{"compound": "LiGe3SbTe5", "space_group": "Cm", "method": "r2SCAN", "bulk modulus K [GPa]": 29}